Formula, Symmetry, Method, Result
rhombohedral AgGa2Al2, R-3m, r2SCAN, bulk resistivity times mean free path along the axis where the product is largest 8.57 ×10⁻¹⁶ Ω m²
HfRh3, Pm-3m, r2SCAN, NN Hf–Rh separation 2.77 Å
hexagonal Y2Co3Ga, P63/mmc, r2SCAN, magnetic polarization J 0.47 T; DOS spin polarization at E_F -57 %
LaY2ScP4, P2/m, r2SCAN, elastic stiffness constant C11 162 GPa; elastic stiffness constant C12 44.0 GPa; elastic stiffness constant C13 55.3 GPa; elastic stiffness constant C22 160 GPa; elastic stiffness constant C23 56.2 GPa; elastic stiffness constant C33 149 GPa